Computed values

crystal & space group & functional & remark & magnetic moment per atom [μB/atom] \\
\hline
HgBr$_2$ & R$\bar{3}$m & r2SCAN+D4 & - & 0.0 \\
BaScO2F & P4/mmm & HSE06+D3 & - & 0.0 \\
PdSrSi$_3$ & P4/nmm & r2SCAN meta-GGA & - & 0.0 \\
AlGaPt$_2$Ta$_2$ & Pmmn & HSE06 hybrid DFT & - & 0.0 \\
V$_2$PN & P6$_3$/mmc & r2SCAN meta-GGA & - & 0.0 \\
Al$_6$GaAg & P$\bar{6}$m2 & r2SCAN meta-GGA & - & 0.0 \\
CuLu$_2$LiTe$_4$ & P2$_1$/m & r2SCAN+rVV10 & - & 0.0 \\
CuBaH & R$\bar{3}$m & r2SCAN+rVV10 & - & 0.0 \\
MgB$_2$O$_4$ & R$\bar{3}$ & r2SCAN meta-GGA & - & 0.0 \\
Cu$_2$YNaO$_4$ & P4/mmm & GGA-PBEsol & - & 0.0 \\
Cd2Ti3O8 & C2/m & r2SCAN meta-GGA & - & 0.0 \\
WSrLiN$_3$ & Pna2$_1$ & r2SCAN meta-GGA & - & 0.0 \\
Li2PdPt & P-6m2 & optB86b-vdW & - & 0.0 \\
CsNb3S6 & P-62m & r2SCAN meta-GGA & the magnetic order is undecided & 0.1 \\
ZnCuSmAs$_2$ & P3m1 & r2SCAN meta-GGA & 4f moments left out & 0.0 \\
PbPt$_4$Sb$_7$ & R3 & r2SCAN meta-GGA & - & 0.0 \\